LiMg2Ag2(0 2 1) slab [#63] by DFT-r2SCAN → electron work function 3.27 eV
CaNiSi2O6 [#15] by DFT-HSE06 (remark: without scattering by spins) → aa component of the lattice thermal conductivity tensor at room temperature (phonon Boltzmann equation, DFT-HSE06) 5.88 W m-1 K-1, lattice thermal conductivity κ_b at room temperature from HSE06 BTE calculations 5.36 W m-1 K-1, phonon thermal conductivity along c at room temperature from Boltzmann transport calculations with the HSE06 hybrid functional 9.60 W m-1 K-1, orientation-averaged phonon thermal conductivity at room temperature excluding phonon-isotope scattering (BTE with the HSE06 hybrid functional) 7.06 W m-1 K-1, HSE06 BTE lattice thermal conductivity κ_L in the best-conducting direction at room temperature 9.80 W m-1 K-1